Calculated properties

biaxially strained GaN(10-10) (−1.5% in plane, otherwise clean), reaction NH3(g) + CH3* → NH2* + CH4(g) (exchange with a surface group; the molecule's H atom bonds to the surface group's C atom, and the rest of the molecule stays on the surface) at a surface Ga atom, neighbouring N capped by H, 1.28 nm² simulation cell by ωB97M-V//r2SCAN+rVV10 (remark: not checked against measurements) → ΔE$_{ads}$ before reaction (negative if bound) -1.70 eV, reaction energy ΔE, separated reactants → separated products -0.43 eV, E$_{rxn}$ with the gaseous product still adsorbed, relative to the separated reactants -0.77 eV, energy cost of desorbing the gaseous product from the surface 0.33 eV
Si(100)-(2×1), with one H on each dimer atom, Ni atom (in C5H7NiO2; bonded to 2 O, and to 2 Si of the surface) of the adsorbed product of the step Si-H* + Ni(acac)2 → Si-Ni(acac)* + Hacac, coverage 0.85 per nm² by r2SCAN on r2SCAN+rVV10 geometries (remark: the product may have lower forms) → Ni Bader charge (ground state) 0.22 e, Bader charge of Ni with the core hole (hole charge included) 0.44 e, Bader electrons gained by the adsorbate upon core-hole creation (overestimates the charge transfer) 0.62
α-cristobalite SiO$_{2}$(101) with a single-silanol density of 4.9 nm⁻², reaction O-B(OEt)2* + H2O → O-B(OH)(OEt)* + EtOH (co-reactant's ligand exchange; following O-H* + B(OEt)3 → O-B(OEt)2* + EtOH; the grafted B is bonded to one O of the surface), cell area 1.63 nm² by transition-state theory on HSE06-D3(BJ)//r2SCAN+rVV10 with a ωB97M-V cluster correction (remark: r2SCAN+rVV10 missed its lab check on barriers; the products lie above the transition state) → decadic logarithm of the unimolecular rate constant (s⁻¹) for reaction of the adsorbed complex at 300 °C 4.9, decadic logarithm of the unimolecular rate constant (s⁻¹) for reaction of the adsorbed complex at 400 °C 5.9
hydroxylated monoclinic HfO$_{2}$(-111) slab carrying 2.3 bridging and 2.3 terminal OH groups per square nanometer, band of the torsion of OH bonded to Hf (mixed with the motion of the slab's own bonds; one mode per cell) at the reacting site before the step O-H* + Si(nPr)Cl3 → O-Si(nPr)Cl2* + HCl, 1.3 nm² surface cell by PBEsol (remark: not checked against measurements; less sure, as it couples to atoms that were held; rough, from few k-points) → IR band intensity per simulation cell (sum over both field directions parallel to the surface) 200 km/mol